Simulation summary

1. Sr$_4$ZrTi$_3$O$_{12}$ (Pmmm), at 4 GPa: PBEsol CBM effective mass 0.59 m₀
2. Cr$_2$Nb$_2$C$_3$Si (P3m1), +0.5% biaxial strain in the (0001) plane: LDA unit-cell parameter a 3.021 Å, cell length c 21.64 Å, D$_{calc}$ 6.873 g/cm3, mean nearest-neighbour distance 2.133 Å, minimum first-shell distance around Si 2.497 Å, longest Si bond length in the first coordination shell 3.172 Å
3. Cd4HgSe2Te3 (Imm2), -1% biaxial strain in the (100) plane: r2SCAN calculated E$_g$ 0.54 eV
4. HfZr$_2$S$_6$ (P-3m1): LDA unit-cell parameter a 4.653 Å, cell length c 8.572 Å, D$_{calc}$ 5.717 g/cm3, mean nearest-neighbour distance 2.513 Å, minimum first-shell distance around Hf 2.496 Å, longest Hf bond length in the first coordination shell 2.705 Å
5. CuZnS$_2$ (Pmc2$_1$), -2.25% uniaxial strain along [100]: PET-OMAD-S (machine-learned potential) average volume per atom 17.9 Å3/atom
6. MoN (P63/mmc), at 8 GPa: PBE unit-cell parameter a 2.837 Å, cell length c 11.35 Å, D$_{calc}$ 9.234 g/cm3, mean nearest-neighbour distance 2.151 Å, minimum first-shell distance around Mo 2.136 Å, longest Mo bond length in the first coordination shell 2.198 Å [experiment: MoN (hexagonal) at ambient pressure: density 9.2 g/cm³ (298 K)]
7. CdHgPCl (Pmm2), +1.2% biaxial strain in the (010) plane: MACE-MPA-0 (machine-learned potential) (remark: without LO-TO splitting) highest phonon wavenumber at q = 0 (without LO–TO splitting) 367 cm^-1
8. Cs2SnGeCl6 (Pm): r2SCAN formation energy from the elements -1.58 eV/atom
9. ordered AlAs$_{0.5}$P$_{0.5}$ (P-4m2): PBE+D3(BJ) static relative permittivity 10.7
10. HfZr2SiO8 (I-42m): PBEsol CBM effective mass 1.40 m₀
11. Al3NP2 (I-4m2): HSE06 calculated E$_g$ 1.60 eV
12. NaKNb2O6 (R3), at 2 GPa: PBEsol calculated E$_g$ 2.21 eV